First-principles data

Crystal & Space group & Functional & Remark & Result \\
\hline
Mg₂Pd₄AuBi & R3̄m & PET-OMat-S (machine-learned potential) & - & elastic constant C11 153.0 GPa; elastic constant C12 89.89 GPa; elastic constant C13 79.44 GPa; elastic constant C33 125.2 GPa; elastic constant C44 17.03 GPa \\
Mn₂FeNi & I4̄m2 & r2SCAN & doubtful & elastic constant C11 -20.22 GPa; elastic constant C12 297.5 GPa; elastic constant C13 114.9 GPa; elastic constant C33 166.8 GPa; elastic constant C44 79.85 GPa \\
TiNi₂Si₂ & I4/mmm & SevenNet-0 (machine-learned potential) & - & elastic constant C11 170.8 GPa; elastic constant C12 221.1 GPa; elastic constant C13 176.8 GPa; elastic constant C33 235.8 GPa; elastic constant C44 32.69 GPa \\
V₅GaAl₂ & I4/mmm & PET-OMat-S (machine-learned potential) & doubtful: the cell is unstable against strain in DFT & elastic constant C11 142.8 GPa; elastic constant C12 170.2 GPa; elastic constant C13 113.6 GPa; elastic constant C33 199.4 GPa; elastic constant C44 91.48 GPa \\
Zr₂FeSi₂ & P4/mbm & PET-OMat-S (machine-learned potential) & doubtful: the cell is unstable against strain in DFT & elastic constant C11 128.0 GPa; elastic constant C12 162.0 GPa; elastic constant C13 113.8 GPa; elastic constant C33 216.6 GPa; elastic constant C44 125.5 GPa \\
FrNa2Li3P2 & R-3m & PET-MAD-S 1.6 (machine-learned potential) & - & elastic constant C11 21.04 GPa; elastic constant C12 28.10 GPa; elastic constant C13 16.57 GPa; elastic constant C33 52.17 GPa; elastic constant C44 17.91 GPa; highest zone-centre vibration of the computed cell 552.1 cm⁻¹ \\
TaNb₈ & I4/mmm & SevenNet-l3i5 (machine-learned potential) & - & elastic constant C11 229.9 GPa; elastic constant C12 153.3 GPa; elastic constant C13 153.4 GPa; elastic constant C33 228.3 GPa; elastic constant C44 -1.43 GPa \\
BaCdBiF & P4/nmm & PBEsol & doubtful: the cell is unstable against strain in DFT & elastic constant C11 88.98 GPa; elastic constant C12 20.36 GPa; elastic constant C13 29.83 GPa; elastic constant C33 43.24 GPa; elastic constant C44 -53.89 GPa \\
TiPdGe & P6̄m2 & SevenNet-l3i5 (machine-learned potential) & - & elastic constant C11 150.4 GPa; elastic constant C12 209.0 GPa; elastic constant C13 96.78 GPa; elastic constant C33 143.5 GPa; elastic constant C44 42.11 GPa \\
Fe₂Al & I4₁/amd & PBEsol & doubtful: the cell is unstable against strain in DFT & elastic constant C11 165.0 GPa; elastic constant C12 187.5 GPa; elastic constant C13 149.7 GPa; elastic constant C33 215.8 GPa; elastic constant C44 118.7 GPa \\
TiCu₃ & P6₃/mmc & EAM (force field) & - & elastic constant C11 84.67 GPa; elastic constant C12 92.92 GPa; elastic constant C13 42.85 GPa; elastic constant C33 203.6 GPa; elastic constant C44 19.03 GPa \\